Simulation summary

compound  symmetry  system  functional  remark  result
Cr2AlB2 MAB phase  -  -  DFT (PBEsol)  -  density of states within about 0.2 eV of the Fermi energy 0.490 states/eV per atom
TaMoSe4  P-6m2, #187  -  DFT (PBE)  -  density of states within about 0.2 eV of the Fermi energy 0.435 states/eV per atom
NaCl-type zinc sulfide  -  -  DFT (PBE)  doubtful  density of states within about 0.2 eV of the Fermi energy 0.115 states/eV per atom
L10 MnGa  P4/mmm, #123  at 9 GPa  r2SCAN meta-GGA  -  density of states within about 0.2 eV of the Fermi energy 0.388 states/eV per atom; average electron speed at the Fermi level 6.350 10⁵ m/s; DOS spin polarization near EF -29.19 %; maximum spin magnetic moment on a single atom 2.837 μ_B